DFT results

Formula  System  Functional  Remark  E_seg relative to a substitutional site in bulk Si (negative if bound) [eV]
As substituting for Si at the Σ7 (321)[-111] symmetric tilt grain boundary in diamond-cubic Si  substituting for Si 1.0 Å from the boundary plane, charge +1, one solute atom per 1.66 nm²  r2SCAN  not checked against measurements; no finite-size charge correction  -0.16